Simulation summary

At the HSE level, the (0 0 1) face of Pd2In (Pnma) (film thickness 8.2 Å) shows a DOS near E_F (about ±0.2 eV) of 0.286 states/eV per atom.
According to HSE, the (11-20) surface of V3Mo2 (R-3m) (6.3 Å film) has a DOS near E_F (about ±0.2 eV) of 0.957 states/eV per atom.
At the optB86b-vdW level, Ba2PtSi (Amm2) shows a DOS near E_F (about ±0.2 eV) of 0.565 states/eV per atom.
According to r²SCAN, the (1 1 0) face of PdNi4 (I4/m) (film thickness 12.0 Å) has a DOS near E_F (about ±0.2 eV) of 1.173 states/eV per atom, an electron spin polarization in an energy window around E_F of -74.56 % and a largest on-site spin moment of 1.075 μ_B.